monoclinic HfO₂(001) after fluorination, with 7.6 F atoms/nm² in bridge sites, surface O atom (bonded to H and 2 Hf; 0.1 Å below the adsorbate-free surface's top heavy atom) beside reacted hexafluoroacetylacetone (enol) (split into C5HF6O2 (on Hf) and H (on O)), surface coverage 0.95 nm⁻² by r2SCAN on r2SCAN+rVV10 geometries (remark: one of several forms of this termination; the surface is metastable, as it has a lower form; other products may be lower) → Bader charge on O in the ground state -1.28 e, Bader charge on O in the core-hole state, including the charge of the hole -0.79 e